Task: estimate the r²SCAN+rVV10 result for CO2 adsorbed on bare GaN(10-10) (coverage 1.01 per nm², intact).
Answer: shortest bond from adsorbate O to surface Ga 2.08 Å, shortest bond from adsorbate C to surface N 1.39 Å and largest change in C-O bond length on adsorption 0.130 Å

Task: estimate the r²SCAN+rVV10 result for acetic acid adsorbed on bare GaSb(110) (coverage 0.63 per nm², intact).
Answer: shortest bond from adsorbate O to surface Ga 2.07 Å, largest change in C-O bond length on adsorption -0.043 Å, largest change in O-H bond length on adsorption 0.023 Å and largest change in C-C bond length on adsorption -0.012 Å